r2SCAN+rVV10 run on clean NiSi(010) surface (indexed in Pnma with b as the shortest axis), surface Ni atom (bonded to 4 Si, and to F of the adsorbate; 0.1 Å above the adsorbate-free surface's top heavy atom) beside intact adsorbed MoF6, surface concentration Γ = 0.89 nm⁻² (remark: the thin slab distorts; the surface is metastable, as it has a lower form; partly dissociated, with a bond stretched by over 18%; at best metastable, as a reacted form is lower) finished: shortest Ni–Si bond length = 2.23 Å, distance from Ni to its farthest bonded Si neighbor = 2.37 Å, d(Ni–F_ads) = 2.13 Å
r2SCAN + Landauer transport run on fcc Ir(111)/B/fcc Ir(111) junction with 3.5 B atoms per nm², bottom-to-top order, close-packed directions parallel, both leads aligned (remark: this method missed its lab check on sharp joins of pure metals; an idealized interface) finished: resistance–area product (RA) = 0.144 fΩ m², mean reflection coefficient for electrons = 21.4 %, G/A (Landauer) = 1.490 ×10¹⁵ S/m²
rev-vdW-DF2//r2SCAN+rVV10 run on bare Mo(110), GaCl3 adsorbed on a full inhibitor layer of (dimethylamino)trimethylsilane (bound by SiMe3(NMe2) → SiC5H14N* + ½ H2; 2.0 per nm²), 1.54 nm² cell (remark: not checked against measurements) finished: molecular adsorption energy (negative if bound) = -1.86 eV
PBE0-D3(BJ)//ωB97X-D3(BJ) run on gas-phase dissociative ionization e⁻ + GeCl(OEt) → Ge(OEt)⁺ + Cl + 2 e⁻ (remark: not checked against measurements) finished: 0 K thermochemical limit for the reaction = 10.72 eV
ωB97X-D3(BJ) run on gaseous BMe(NMe2), name: (dimethylamido)(methyl)boron finished: Hirshfeld charge on B = 0.06 e, net Hirshfeld charge on the Me ligand = -0.07 e, Hirshfeld charge on the NMe2 ligand = 0.01 e, Hirshfeld spin density on B = 0.76, Hirshfeld spin population on CH₃ = 0.12, Hirshfeld spin population of the NMe2 group = 0.13
HSE06+rVV10 on r2SCAN+rVV10 geometries run on single Pt atom on freestanding pristine monolayer PtS2 in the 1T phase, as adsorbed, periodic sheet model with 48 atoms finished: energy of the highest occupied state referenced to the atom-side vacuum level = -6.39 eV, LUMO level, with the atom-side vacuum level as zero = -4.66 eV
PBE0-D3(BJ)/SMD//B3LYP-D4 run on the aqueous cleavage of the Si-O bond of Si(OSiH3)2F-OSiH3 (a cluster model of SiO2) by H2O2 (keeping its O-O bond), 3 further explicit waters, etchant at 1 mol/L, associative path (remark: this method missed its lab check) finished: ΔG‡ at 25 °C (maximum rise in G from the reactants or any prior minimum) = 85.3 kJ mol⁻¹, log10 of the Eyring rate constant per bond (s⁻¹) at 25 °C and 1 M etchant = -2.1
HSE06 run on a Ge dangling bond (backed by three O) near the interface of GeO2 on Ge(001), 3.7 Å into the amorphous GeO2 from interface 2, total charge 0, reaction: Ge-H + H2O → Ge-OH + H2 (remark: one path at one site in one model; the products have a lower arrangement; not checked against measurements) finished: energy of the final configuration relative to an isolated uncharged passivated centre and one H2O molecule in vacuum = 0.31 eV
rev-vdW-DF2 run on Ru(CH3)(CO)2 adsorbed on Ru(0001) (remark: this method missed its lab check) finished: ΔEf [Ru(s), CH4(g), H2O(g), H2(g) reference] = 3.17 eV
DD-PBE0 on HSE06 geometries run on α-Al2O3 (R-3c, #167), Si at the Al position (Si_Al), charge 0, spin 1/2, about C3 symmetry, nucleus: Si with 3 O at 1.73 Å, part of the defect and with the most spin (remark: this charge is never the stable one; the isotropic part lacks core polarization) finished: isotropic ²⁹Si hyperfine parameter A_iso = -2662 MHz, ²⁹Si dipolar hyperfine coupling T (A∥ = a_iso + 2T) = -46.9 MHz
HSE06+D3(BJ)//r2SCAN+rVV10 run on Mo_2 cluster on α-cristobalite SiO2(101) (4.9 Si-H/nm²), most stable structure located, not reacted with the substrate (remark: the same calculation in r2SCAN+rVV10 missed its lab check; rests on an intact structure that is metastable against reacting with the surface) finished: binding energy per atom relative to isolated adatoms (positive = bound) = 1.13 eV, energy required to detach a single atom from the cluster onto the bare surface as an isolated adatom = 2.27 eV, average binding energy per atom of the supported cluster, free-atom reference (positive = bound) = 1.51 eV
optB88-vdW//r2SCAN+rVV10 run on amorphous HfO2 surface with an OH density of 6.7 nm⁻², MoO2Cl2 adsorbed on a full inhibitor layer of butylphosphonic acid (bound by BuPO3H2 + OH* → PC4H10O3* + H2O; 3.3 per nm²), simulation cell cross-section 1.19 nm² (remark: not checked against measurements; includes a rearrangement of the surface; one patch of a glass that a learned potential made; the reference layer relaxed to a lower form) finished: molecular adsorption energy (negative if bound) = -0.77 eV
scalar-relativistic LDA run on an isolated pair of neutral Ge and As atoms, lowest electronic state found, head-on collision, by centre-of-mass energy (remark: not checked against measurements) finished: minimum internuclear distance at a collision energy of 1000 eV = 0.587 Å, minimum internuclear distance at a collision energy of 3000 eV = 0.409 Å
r2SCAN run on amorphous WN with one added Al atom, largest-void insertion with ionic relaxation, mean of the per-site values (remark: not checked against measurements; a learned potential made the glass) finished: solution energy relative to bulk Al = -0.79 eV
scalar-relativistic r2SCAN run on an isolated pair of neutral V and Cr atoms, lowest electronic state found, spin-unrestricted finished: twice the total spin projection (2S_z) at 0.6 Å = 1, twice the total spin projection (2S_z) at 0.7 Å = 1, twice the total spin projection (2S_z) at 0.8 Å = 1, twice the total spin projection (2S_z) at 0.9 Å = 1, twice the total spin projection (2S_z) at 1 Å = 1, twice the total spin projection (2S_z) at 1.1 Å = 1
B3LYP-D4/C-PCM run on second transition state in the aqueous cleavage of the Si-Si bond of SiH3-SiH3 (a cluster model of silicon) by H2F3⁻, 3 further explicit waters, etchant at 1 mol/L, associative path; at this point: Si-Si breaks and 2 H transfers finished: internuclear distance of the scissile Si–Si bond to the leaving group = 3.384 Å, magnitude of the imaginary vibrational frequency = 155 cm^-1
LAK run on SrMgPt (Pnma), r2SCAN structure, axes b < a < c finished: ⟨vF⟩ = 6.78 ×10⁵ m/s
HSE06 on r2SCAN geometries run on amorphous In-Ga-Zn-O (In:Ga:Zn = 2:1:2), O atom (neighbours Ga at 1.95 Å (which has 5 O), Zn at 2.08 Å (4 O), In at 2.15 Å (4 O), In at 2.46 Å (6 O); 2.68 Å from the defect) at an O vacancy (charge +1; the missing O was bonded to 1 In, 1 Ga and 1 Zn; nearest metals Ga at 1.7 Å, Zn at 2.0 Å, In at 2.1 Å, In at 3.3 Å and Zn at 3.4 Å) (remark: a learned potential made the glass; the structure isn't a minimum in HSE06; this form is never the stable one in HSE06) finished: l = 0 component of the spin population in the atom's PAW augmentation sphere = 0.007 electrons, p contribution to the atom's net spin in its projector augmented-wave (PAW) sphere = 0.080 electrons
HSE06 on r2SCAN geometries run on amorphous oxide of In and Zn in the atomic ratio 2:1, O atom (bonded to 3 In and 1 Zn; 3.30 Å from the defect) at an O vacancy holding one H (charge +1; as H on metal; the missing O was bonded to 3 In and 1 Zn; nearest metals Zn at 2.2 Å, In at 2.2 Å, In at 2.3 Å, In at 2.3 Å and Zn at 3.4 Å) (remark: such values missed their lab check; a learned potential made the glass) finished: C_Q (e²qQ/h) of ¹⁷O = 2.98 MHz
r2SCAN+rVV10 run on (001) face of silicon (2×1 structure, rest of the surface covered with H), band of the Ge-Cl stretch of Cl bonded to Ge (one mode per cell) at the reacting site after the step SiH3Cl(g) → SiH3* + Cl* (at the two atoms of one dimer (bare Ge and bare Ge)), supercell cross-section 2.4 nm² (remark: the product may have lower forms) finished: avg. bond length (stretching bonds) = 2.197 Å, Cartesian spring constant between the bonded atoms along the internuclear axis = 11.0 eV/Å²
HSE06 run on interstitial O in amorphous In-Ga-Zn oxide (In:Ga:Zn = 5:1:3), at a site where it rests at charge 0 as a peroxide ion, with O bonded to Zn at 2.02 Å, Zn at 2.10 Å, In at 2.23 Å, and O bonded to Zn at 2.00 Å, In at 2.31 Å, Fermi level at the conduction band minimum, against ½O2 (remark: a learned potential made the glass; not checked against measurements, and a related check on crystals missed; a single hole may be bound too weakly; one site in one model) finished: E_form, charge state -1 = 0.01 eV
optB88-vdW on rev-vdW-DF2 geometries run on unmodified gold (111), ordered monolayer of the thiol C2H6S (R-SH → RS* + ½ H2, R = ethyl), 2-molecule cell, 3.92 molecules/nm² (remark: this kind of calculation missed its lab check; without the metal adatoms that real thiolates bind; such changes were mostly too negative; noisy by about 0.05 eV; without the herringbone reconstruction) finished: Φ_coated − Φ_uncoated = -1.34 eV
a collision-limit estimate on CCSD(T)//PBE0-D3(BJ) run on gas-phase reaction TaCl2(NH2)3 → TaCl(NH2)3 + Cl (remark: not checked against measurements) finished: log10 of the upper-bound first-order rate constant (s⁻¹) in the high-pressure limit at 200 °C = -27.7, log10 of the upper-bound first-order rate constant (s⁻¹) in the high-pressure limit at 300 °C = -19.8, log10 of the upper-bound first-order rate constant (s⁻¹) in the high-pressure limit at 400 °C = -14.2
r2SCAN+rVV10 run on amorphous SiO2 (OH/Si = 1/6, modeled as Si36O75H6), one He atom, at one cell's lowest site, centred 3.2 Å from the nearest atom of the undisturbed glass, closest contacts He to O 3.20 Å and He to O 3.21 Å, at rest (remark: the glass is a bond-switching model) finished: harmonic wavenumber ν̃ of the highest-frequency guest mode in a rigid glass matrix = 80 cm^-1, 2nd highest harmonic frequency of the guest (host atoms fixed) = 80 cm^-1
ωB97X-D3(BJ) run on gaseous SnHEt3⁺, doublet, cation of: triethylhydridotin finished: lowest Hirshfeld spin population on one ethyl ligand = 0.04, highest Hirshfeld spin population on one ethyl ligand = 0.73
ωB97X-D3(BJ) run on gaseous dmae⁺, singlet, rearranged, cation of: 2-dimethylaminoethoxyl radical finished: shortest carbon–hydrogen distance = 1.093 Å, shortest carbon–nitrogen distance = 1.273 Å, shortest C-C distance = 1.524 Å, shortest carbon–oxygen distance = 1.413 Å
ωB97M-V//ωB97X-V run on gaseous Ni(CH3N(CH3)CHCH(CH3)O)(dmap), dmap: 1-dimethylamino-2-propoxide (remark: spin-contaminated) finished: energy of the quartet relative to the doublet = 34.9 kJ/mol
r2SCAN+rVV10 run on In-doped m-ZrO2 (P21/c), 6.25 cat% In, with 1.56% compensating O vacancies, 0 GPa, Zr30In2O63 quasirandom supercell, single configuration (remark: not checked against measurements) finished: ΔE relative to the polar Pca2_1 phase = -32.4 meV per formula unit
rev-vdW-DF2 run on SiBr3N(CH3)2 adsorbate on the silicon-terminated (112) face of tetragonal-phase MoSi2 (remark: this method missed its lab check) finished: binding energy to the surface (negative if bound) = -1.03 eV, formation energy against CH4(g), NH3(g), SiH4(g), HBr(g) and H2(g) = -1.98 eV
r2SCAN+rVV10 run on La-doped wurtzite Zn0.67Mg0.33O with La on 8.33% of cation sites and charge-compensating vacancies on 4.17% of cation sites, 0 GPa, Zn26Mg16La4O48 quasirandom supercell, single configuration finished: mass per unit volume = 4.875 g/cm^3, effective polar phonon frequency perpendicular to c = 321 cm^-1, ω_eff,∥ of the polar phonons (∥ c) = 321 cm^-1
r2SCAN run on beta-Si3N4, H interstitial (H_i), overall spin moment 1 μB when the defect charge is 0, 0 μB when it is -1, metastable arrangement when it is -1 (remark: one charge is never the lowest (negative U); one vibration describes it poorly; from an extrapolated curve; such barriers missed their lab check, and real ones can be far lower) finished: classical h⁺ capture barrier (CCD curve crossing, q_initial = -1) = 0.06 eV
PBEsol run on orthorhombic TiSi2 (Fddd, #70), F interstitial (F_i), lattice parameters ordered a < b < c (remark: not checked against measurements; a host atom left its site as it relaxed) finished: formation energy relative to the most stable F site in the extreme Ti-rich limit, where a native defect has zero formation energy = 1.19 eV, formation energy relative to the most stable F site in the extreme Si-rich limit, where a native defect has zero formation energy = 1.23 eV, E_f − E_f,min for F sites at mid-range chemical potentials = 0.31 eV